DFT results

Mo(110), with half a layer of O in threefold hollows (2×1), surface Mo atom (bonded to O and 10 Mo, and to C of the adsorbate; 1.1 Å below the adsorbate-free surface's top heavy atom; one of 2 alike) beside reacted HfCp2Me2 (split into C11H13Hf (on O) and CH3 (on Mo)), coverage 0.89 per nm² by r²SCAN ΔSCF on r²SCAN+rVV10 geometries (remark: its lab check passed, but had no case like this; other products may be lower) -> Mo 3d5/2 binding energy (referenced to the Fermi level, calibrated to one measured line) 228.14 eV, Mo 3d5/2 relative binding energy (substrate line set to zero) 0.24 eV, initial-state Mo 3d5/2 chemical shift referenced to the substrate signal 0.33 eV, Mo 3d5/2 core-level shift from the substrate line (final-state part only) -0.09 eV